formula & system & theory & remark & trap energy E$_{T}$ − E$_{V}$ for the 0/-1 transition, referenced to the Si valence band [eV] \\
\hline
interstitial O near the interfaces of HfO$_{2}$ over SiO$_{2}$ on Si(110) & 1.1 Å into the amorphous HfO2 from interface 3, the second interface of SiO2 with HfO2, bonded to 3 Hf + 1 O at charge 0, bonded to 2 Hf at charge -2 & r²SCAN & one site in one model; one charge is only metastable; the same calculation in HSE06 missed its lab check & -0.95 \\